{"compound": "hexagonal Al3IrTa2", "space_group": "P6_3/mmc, hexagonal", "system": "at 16 GPa", "method": "r2SCAN-L", "density of states N(E) averaged over approximately EF ± 0.4 eV [states/eV per atom]": 0.489}
{"compound": "monoclinic Ge8Mo3Ti", "space_group": "Pm, monoclinic", "method": "r2SCAN", "density of states N(E) averaged over approximately EF ± 0.4 eV [states/eV per atom]": 0.383}
{"compound": "monoclinic HfPtTe8Zr2", "space_group": "P2/m, monoclinic", "method": "rev-vdW-DF2", "density of states N(E) averaged over approximately EF ± 0.4 eV [states/eV per atom]": 0.361}
{"compound": "rhombohedral Au3CuSn3", "space_group": "R-3, rhombohedral", "method": "r2SCAN-L", "density of states N(E) averaged over approximately EF ± 0.4 eV [states/eV per atom]": 0.348}
{"compound": "orthorhombic CMo2", "system": "ε_biax = +1.5% in the (100) plane", "method": "PBEsol", "density of states N(E) averaged over approximately EF ± 0.4 eV [states/eV per atom]": 0.554, "E_strain [meV atom⁻¹]": 7.716, "half-trace of the in-plane stress tensor (compression negative) [GPa]": 6.931}
{"compound": "TiIr2", "space_group": "I41/amd", "method": "LDA", "density of states N(E) averaged over approximately EF ± 0.4 eV [states/eV per atom]": 0.653}
{"compound": "trigonal Ba3Nb2O9Zr", "space_group": "P-3m1, trigonal", "method": "MS-B86bl", "density of states N(E) averaged over approximately EF ± 0.4 eV [states/eV per atom]": 0.237}
{"compound": "orthorhombic Ge4HfNb4Ti2Zr", "space_group": "Amm2, orthorhombic", "system": "at 4 GPa", "method": "TM", "density of states N(E) averaged over approximately EF ± 0.4 eV [states/eV per atom]": 0.543}
{"compound": "orthorhombic Hf2O8TiV", "space_group": "Pmm2, orthorhombic", "system": "at 1.5 GPa", "method": "r2SCAN", "density of states N(E) averaged over approximately EF ± 0.4 eV [states/eV per atom]": 0.132, "spin polarization near EF [%]": 98.91, "largest atomic spin magnetic moment [μ_B]": 1.027}
{"compound": "tetragonal Ru4Si6Y", "space_group": "I-42m, tetragonal", "method": "AM05", "density of states N(E) averaged over approximately EF ± 0.4 eV [states/eV per atom]": 0.377}
{"compound": "trigonal Mo3S2Te6Ti", "space_group": "P3m1, trigonal", "system": "at 1.5 GPa", "method": "rSCAN", "density of states N(E) averaged over approximately EF ± 0.4 eV [states/eV per atom]": 0.280}
{"compound": "tetragonal Al2CIrNi4Ru", "space_group": "P4/mmm, tetragonal", "method": "LDA", "density of states N(E) averaged over approximately EF ± 0.4 eV [states/eV per atom]": 0.667}
{"compound": "orthorhombic HfPb", "space_group": "Cmcm, orthorhombic", "method": "PBEsol", "density of states N(E) averaged over approximately EF ± 0.4 eV [states/eV per atom]": 0.530, "maximum zone-centre phonon frequency ω_max of the modelled cell [cm⁻¹]": 154.8}
{"compound": "TaW3Se6Te2", "space_group": "P-6m2", "method": "HSE06+D3(BJ)", "density of states N(E) averaged over approximately EF ± 0.4 eV [states/eV per atom]": 0.214}
{"compound": "cubic F3V", "space_group": "Pm-3m, cubic", "system": "parallel spin alignment", "method": "r2SCAN", "density of states N(E) averaged over approximately EF ± 0.4 eV [states/eV per atom]": 0.606, "spin polarization near EF [%]": 100, "largest atomic spin magnetic moment [μ_B]": 1.543}
{"compound": "orthorhombic Au6Pd2SbSn3", "space_group": "Pmm2, orthorhombic", "method": "PBEsol", "density of states N(E) averaged over approximately EF ± 0.4 eV [states/eV per atom]": 0.450}